{"formula": "low-cristobalite SiO₂(101) (single-silanol coverage: 4.9 nm⁻²)", "case": "band of the rock of CH3 bonded to Si (the higher in wavenumber of 2 such; 2 modes per cell) at the reacting site after the step O-H* + SiMe3(NEt2) → O-SiMe2(NEt2)* + CH4, supercell cross-section 1.6 nm²", "xc": "GGA-PBEsol", "remark": "not checked against measurements; the product may have lower forms; rough, from few k-points", "in-plane IR intensity per cell (x + y) [km/mol]": 200}